Simulation summary

Ba₃LaS₄ (space group #13), neutral barium vacancy (site 3 of 3), 32-atom cell, μi = μi(pure element); r2SCAN+SOC (remark: doubtful: it includes the strain energy of another functional's geometry); formation energy 2.68 eV
CaPd₆As₄ (space group #187), neutral arsenic vacancy (6-fold site), 33-atom cell, μi = μi(pure element); DFT-PBEsol; formation energy 1.38 eV